{"formula": "Ca2Mg4TeS5", "sg": "C2/m", "xc": "PBEsol", "bulk elastic modulus [GPa]": 65}
{"formula": "InGa2As3", "sg": "Cmc21", "xc": "HSE06", "computed E_gap [eV]": 0.91}
{"formula": "AgGaSiSe4", "sg": "I-4", "xc": "PBEsol", "bulk elastic modulus [GPa]": 36}
{"formula": "HfCo3", "sg": "Pm-3m", "case": "on the lattice of HfIr3", "xc": "LDA", "DOS within ~0.2 eV of EF [states/eV per atom]": 1.435, "mean Fermi speed [10⁵ m/s]": 1.949, "spin polarisation in the vicinity of the Fermi level [%]": -89.48, "maximum site-projected spin moment [μB]": 1.012}
{"formula": "Ni3S", "sg": "Cmcm", "case": "+3% (001) biaxial strain", "xc": "OFR2", "computed E_gap [eV]": 0.00}
{"formula": "ZnAl4As4Se", "sg": "R3m", "xc": "evGW0@r2SCAN", "computed smallest direct gap [eV]": 2.815}
{"formula": "ZrNi6Si4", "sg": "P-6m2", "xc": "PBEsol", "remark": "doubtful: the average over energy may be far from the value at the Fermi level itself, and can even change the other way", "DOS within ~0.4 eV of EF [states/eV per atom]": 0.499}
{"formula": "Ga2SiTe", "sg": "I-42d", "case": "-1% uniaxial strain along [001]", "xc": "r²SCAN", "mean atomic volume [Å3/atom]": 25.7}
{"formula": "LaOsSi3", "sg": "I4mm", "xc": "SCAN", "DOS within ~0.2 eV of EF [states/eV per atom]": 0.343}
{"formula": "BeCdGe2P4", "sg": "I-4", "xc": "HSE06", "computed E_gap [eV]": 1.72}
{"formula": "Li2YLuS4", "sg": "I-4m2", "xc": "PET-MAD-S 1.6+D3(BJ) (machine-learned potential)", "formation energy from the elements [eV/atom]": -2.20}
{"formula": "VCu3", "sg": "I4/mmm", "case": "in the unit cell of VNi3", "xc": "LDA", "DOS within ~0.2 eV of EF [states/eV per atom]": 1.058, "mean Fermi speed [10⁵ m/s]": 2.034, "maximum site-projected spin moment [μB]": 0.000}
{"formula": "AgTaPt2", "sg": "Pmm2", "xc": "r²SCAN", "formation energy from the elements [eV/atom]": -0.34}
{"formula": "MoTaNbC3", "sg": "P-3m1", "xc": "PET-OMat-S (machine-learned potential)", "formation energy from the elements [eV/atom]": -0.35}
{"formula": "Mg2Zr2Cd", "sg": "I4/mmm", "case": "on the lattice of Mg2Zr2Zn", "xc": "PBEsol", "DOS within ~0.2 eV of EF [states/eV per atom]": 0.816}
{"formula": "BeZnTe2", "sg": "P-4m2", "case": "uniaxial strain ∥ [110]: +1.6%", "xc": "LDA+U", "computed E_gap [eV]": 1.65}
{"formula": "CuAlSnSe4", "sg": "I-4", "case": "-2% (001) biaxial strain", "xc": "LDA", "strain energy Es [meV per atom]": 3.915, "mean in-plane stress (negative in compression) [GPa]": -1.343}
{"formula": "ordered Ca0.25Sr0.75S", "sg": "P4/mmm", "case": "+1.5% (100) biaxial strain", "xc": "CHGNet 0.3.0 (machine-learned potential)", "mean atomic volume [Å3/atom]": 27.3}
{"formula": "Ge2As2S2Te3", "sg": "R3m", "xc": "HSE06", "computed smallest direct gap [eV]": 0.452}
{"formula": "Zr3Ti3Zn2Si", "sg": "P-62m", "xc": "PBEsol", "remark": "without LO-TO splitting", "highest-frequency Γ mode without LO–TO splitting [cm-1]": 397}
{"formula": "SnSTe", "sg": "C2/m", "case": "-1.6% (100) biaxial strain", "xc": "LDA", "DOS within ~0.2 eV of EF [states/eV per atom]": 0.226, "strain energy Es [meV per atom]": 4.121, "mean in-plane stress (negative in compression) [GPa]": -1.648}
{"formula": "Cs5RbCl2Br4", "sg": "C2/m", "xc": "vdW-DF2", "remark": "doubtful", "direction-averaged hole mass mh (harmonic mean) [mₑ]": 1.791}
{"formula": "YTiIr2Al", "sg": "I-4m2", "xc": "r²SCAN", "mean atomic volume [Å3/atom]": 18.4}
{"formula": "Cu2CdSnSe3S", "sg": "Cm", "xc": "PET-OMat-S (machine-learned potential)", "mean atomic volume [Å3/atom]": 24.4}
{"formula": "VTiGe4", "sg": "C2/m", "xc": "PET-OMAD-S (machine-learned potential)", "mean atomic volume [Å3/atom]": 15.0}
{"formula": "perovskite potassium zinc fluoride", "sg": "Pm-3m", "xc": "PBEsol", "computed E_gap [eV]": 3.71}
{"formula": "Hf2Sn", "sg": "Cmmm", "case": "+2% biaxial strain in (100), no Poisson relaxation", "xc": "PBEsol", "remark": "without LO-TO splitting", "highest-frequency Γ mode without LO–TO splitting [cm-1]": 166}
{"formula": "Cs2Na2OAt2", "sg": "I4/mmm", "xc": "SG4", "remark": "doubtful", "mean electronic dielectric constant ε∞": 3.720, "long-wavelength refractive index n∞ averaged over polarisation directions": 1.929}
{"formula": "NiCu3Ag2", "sg": "P-3m1", "case": "uniaxial strain ∥ [0001]: +1%", "xc": "HSE06", "minimum optical phonon frequency ω_min at the Γ point (imaginary modes negative) [cm-1]": 42.59}
{"formula": "LaScCu2Ga2", "sg": "P-3m1", "case": "external pressure of 3 GPa", "xc": "r²SCAN", "minimum optical phonon frequency ω_min at the Γ point (imaginary modes negative) [cm-1]": 80.62}
{"formula": "TiSe (titanium monoselenide)", "sg": "P-6m2", "case": "in the unit cell of TiS", "xc": "PBEsol+DMFT", "computed E_gap [eV]": 0.00}
{"formula": "AuTlBr4", "sg": "C2/m", "case": "-2.25% biaxial strain in the (010) plane, other dimensions held", "xc": "r2SCAN+rVV10", "average nearest-neighbor distance [Å]": 2.597, "smallest first-neighbour distance of gold [Å]": 2.449, "longest Au–neighbour distance in the first coordination sphere [Å]": 2.449}